DFT results

When a neutral Sr vacancy in Sr2SnO4 (space group Pbam) (28-atom cell, from the pure elements) is calculated with r2SCAN, the formation energy E$_{f}$ is 9.09 eV.

When neutral V$_{Sn}$ (8-fold site) in Ba-Pd-Sn compound BaPdSn$_{3}$ (space group I4mm) (25-atom supercell, referenced to the pure elements) is calculated with PBEsol, the formation energy E$_{f}$ is 1.79 eV.

We ran PBEsol on neutral V$_{Ru}$ in tantalum ruthenium germanide (TaRuGe) (space group P$\bar{6}$m2) (36-atom supercell, referenced to the pure elements) and found that its formation energy E$_{f}$ is 2.44 eV.

We ran MACE-MPA-0 (machine-learned potential) on neutral As$_{Se}$ (next to 3 As and 3 Bi) in a sheet of BiAsSe$_{3}$ (45-atom supercell, referenced to the pure elements) and found that its formation energy E$_{f}$ is 0.64 eV.

When a neutral N vacancy (site 5 of 7) in Sc4Al3N7 (space group Cm) (42-atom cell, from the pure elements) is calculated with optB88-vdW (remark: doubtful: it includes the strain energy of another functional's geometry), the formation energy E$_{f}$ is 4.12 eV.

We ran PBEsol on neutral As$_{Sb}$ in CrZr$_{10}$Sb$_{4}$As (space group C2) (32-atom supercell, referenced to the pure elements) and found that its formation energy E$_{f}$ is -0.43 eV.

When neutral P$_{Ga}$ (site 1 of 2) in famatinite-type In$_{0.25}$Ga$_{0.75}$P (32-atom supercell, referenced to the pure elements) is calculated with PBEsol+D3 (remark: doubtful: it includes the strain energy of another functional's geometry), the formation energy E$_{f}$ is 2.42 eV.

We ran MACE-MPA-0 (machine-learned potential) on neutral Mn$_{Bi}$ in Ca-Mn-Bi compound CaMn$_{2}$Bi$_{2}$ (space group P$\bar{3}$m1) (30-atom supercell, referenced to the pure elements) and found that its formation energy E$_{f}$ is 2.66 eV.

When a neutral Pb vacancy in K2PbHfSe4 (space group P2/m) (32-atom cell, from the pure elements) is calculated with PBEsol, the formation energy E$_{f}$ is 2.58 eV.

When neutral La$_{Zn}$ (site 1 of 2) in La-Zn-Bi compound La$_{4}$Zn$_{3}$Bi$_{8}$ (space group Fmm2) (30-atom supercell, referenced to the pure elements) is calculated with r2SCAN (remark: doubtful), the formation energy E$_{f}$ is 0.53 eV.

We ran r2SCAN on neutral V$_{Cs}$ (site 1 of 2) in cesium actinium lanthanum sulfide (Cs$_{2}$AcLaS$_{4}$) (space group P2/m) (32-atom supercell, referenced to the pure elements) and found that its formation energy E$_{f}$ is 3.94 eV.

When neutral V$_{C}$ (site 1 of 8) in MoTa$_{4}$Si$_{3}$C$_{8}$ (space group P3m1) (48-atom supercell, referenced to the pure elements) is calculated with r2SCAN+SOC, the formation energy E$_{f}$ is 2.23 eV.